InGaZnO4 (amorphous, low density, 5.53 g/cm³), O atom (bonded to 1 In and 2 Zn; 3.53 Å from the defect) at an O vacancy (charge 0; the missing O was bonded to 1 Ga and 3 Zn; nearest metals Zn at 1.7 Å, Ga at 1.8 Å, Zn at 2.2 Å, Zn at 3.3 Å and Zn at 3.5 Å)
functional: LAK on r2SCAN geometries
remark: such values missed their lab check; a learned potential made the glass
oxygen-17 quadrupolar coupling C_Q: 3.49 MHz